Computed values

1. monoclinic zirconium dioxide (space group P21/c), Ga–Ge defect pair (Ga_Zr–Ge_Zr), charge 0, spin 1/2, about C1 symmetry, nucleus: Zr with 7 O at 2.02 to 2.37 Å, 2.37 Å from the atom with the most spin: PBEsol on HSE06 geometries (remark: a lower, rearranged state exists; the isotropic part is numerically unsure by about 3 MHz; the isotropic part lacks core polarization) isotropic component of the ⁹¹Zr hyperfine tensor -6.04 MHz
2. ordered Hf0.5Zr0.5O2 (space group Pc), Al–C defect pair (Al_Hf–C_O), polar orthorhombic phase, Hf and Zr in alternate (001) planes, charge 0, spin 1/2, on the O site with 2 Hf and 1 Zr at a mean 2.11 Å, about C1 symmetry, nucleus: Zr with 7 O at 2.03 to 2.78 Å and 1 C at 2.31 Å, 2.31 Å from the atom with the most spin: HSE06 (remark: the isotropic part is numerically unsure by about 3 MHz; the isotropic part lacks core polarization) isotropic component of the ⁹¹Zr hyperfine tensor 13.7 MHz
3. monoclinic HfO2 (space group P21/c), La on Hf's site next to Zr on Hf's site, charge 0, spin 1/2, about C1 symmetry, nucleus: Zr with 7 O at 1.97 to 2.27 Å, part of the defect, 3.89 Å from the atom with the most spin: r2SCAN on HSE06 geometries (remark: the isotropic part is numerically unsure by about 3 MHz; the isotropic part lacks core polarization; in a test radical the isotropic part was over 25% off the all-electron value) isotropic component of the ⁹¹Zr hyperfine tensor 0.19 MHz